{"formula": "monoclinic HfS2Se2Sn", "sg": "Pm", "case": "lanthanum atom occupying a hafnium lattice site, 1 out of 4", "xc": "revTPSS", "remark": "doubtful: it includes the strain energy of another functional's geometry", "substitution energy E_sub [eV]": 0.20}
{"formula": "w-BN", "sg": "P63mc", "case": "oxygen atom occupying a nitrogen lattice site, 1 out of 18", "xc": "GGA-PBEsol", "substitution energy E_sub [eV]": 3.03}